DFT results

ordered In0.5Al0.5P0.25As0.75 (Amm2), neutral native aluminum interstitial (Al(i)), 32-site supercell, all Δμ = 0 relative to the elemental phases
functional: optB86b-vdW
remark: doubtful: it includes the strain energy of another functional's geometry
formation energy: 3.15 eV

CsCaP (P4/nmm), neutral native phosphorus interstitial (P(i)), 48-site supercell, all Δμ = 0 relative to the elemental phases
functional: hybrid DFT (HSE06)
remark: doubtful: it includes the strain energy of another functional's geometry
formation energy: 0.71 eV

ZrFe5Ga7 (C2), neutral gallium-site vacancy (V(Ga)) (next to 4 Fe and 6 Ga), 26-site supercell, all Δμ = 0 relative to the elemental phases
functional: r2SCAN+rVV10
remark: doubtful: it includes the strain energy of another functional's geometry
formation energy: 1.46 eV

Ti6NO2 (P-31m), neutral O vacancy, 27-atom cell, from the pure elements
functional: DFT (r2SCAN)
formation energy: 5.70 eV